Calculated properties

Compound, Case, Functional, Remark, Result
amorphous Ga-Zn-O with Ga:Zn = 1:2, "Zn atom (bonded to 5 O at 1.97 to 2.30 Å), defect-free, melt-quenched sample 5", r2SCAN, such values missed their lab check; a learned potential made the glass, electric quadrupole interaction constant C_Q(⁶⁷Zn) -15.3 MHz; quadrupole asymmetry parameter η 0.77
amorphous sp²-bonded BN, "reaction B-N + HCl → B-Cl + H-N of one molecule with one B-N bond, at one 1.45 Å bond picked for a low transition state, with the attacked B bonded to 3 N, and the leaving N to 3 B at angles of 112° and 115° to the bond", r2SCAN on r2SCAN+rVV10 geometries, not checked against measurements; the glass is a bond-switching model, energy of the unreacted molecule adjacent to the bond vs. the isolated molecule and guest-free glass -0.14 eV
CuAu-type In0.5Ga0.5As, "missing In atom adjacent to substitutional Te on the As site (v_In–Te_As), ordered phase of the alloy, minimum-energy defect configuration at each q", HSE06, it may have changed its form; not checked against measurements, (-1/-2) charge transition level above the VBM at +2% biaxial strain in the (001) plane 0.463 eV
amorphous In-Zn oxide (In:Zn = 1:1), "O atom (bonded to 4 In at 2.12 to 2.22 Å), defect-free, quenched sample 6", HSE06 on r2SCAN geometries, such values missed their lab check; a learned potential made the glass, C_Q (e²qQ/h) of ¹⁷O -1.99 MHz
gaseous CoCp(C2Me2)(CO), name: (2-butyne)(carbonyl)(cyclopentadienyl)cobalt, B2GP-PLYP-D3(BJ)//ωB97X-D3(BJ), not checked against measurements; the double hybrid and the other functionals disagree; spin-contaminated, adiabatic ionisation potential (AIP) 7.44 eV; AEA (anion rearranges) -0.63 eV
"F-covered monoclinic ZrO2(-111), 18.0 F atoms/nm²", "ligand transfer F* + CCl4 → Cl* + CFCl3, which hands Cl to a top Zr atom (originally bonded to 5 F and 3 O), 1.33 nm^2 surface supercell", r2SCAN+rVV10, "the saddle may be that of another motion; the starting site has a lower form; the surface is metastable, as it has a lower form", "difference in zero-point energy between the transition state and the adsorbed state (TS minus adsorbed) 0.01 eV; zero-point vibrational energy correction to the TS energy, with separated reactants as the zero of energy 0.03 eV"
the reaction Ru(C2H5)Cp(CO)2* → Ru(CH3CH)Cp(CO)2* + H* on Ru(10-15) precovered with 4.1 C2H5 per nm², 1.69 nm² cell, RPBE//rev-vdW-DF2, it binds differently on the clean surface, "change in transition-state energy from the clean surface, with both energies relative to the gas 1.60 eV"
gas-phase dissociation AlMe2(dmae) → AlMe2 + dmae, dmae: 2-dimethylaminoethoxo, CCSD(T)//ωB97X-D3(BJ), not checked against measurements, BDE at 0 K 6.04 eV